| compound | space group | method | remark | result |
|---|---|---|---|---|
| Sn6SiS8 | F-43m | r²SCAN+rVV10 | - | E_form -0.51 eV/atom |
| COSe | R3m | r²SCAN+D3(BJ) | - | V/N 22.7 Å³ per atom |
| CsNaCdS₂ | P3m1 | MS2 | - | E_form -1.02 eV/atom |
| V₄InGa | C2/m | GGA-PBEsol | - | V/N 14.5 Å³ per atom |
| LiHfPtTl | F4̄3m | GGA-PBEsol | - | E_form -0.56 eV/atom |
| Ir3Au | R-3m | HSE06 | - | calculated electronic band gap 0.00 eV |
| Cs₂MgCdAsP | I2₁2₁2₁ | WC | doubtful: it includes the strain energy of another functional's geometry | mixing energy relative to Cs₂MgCdP₂ and Cs₂MgCdAs₂ in the P4̄m2 structure 2.050 meV per atom |
| GaAl₅Sb₃As₃ | P3m1 | GGA-PBEsol | - | calculated electronic band gap 0.00 eV |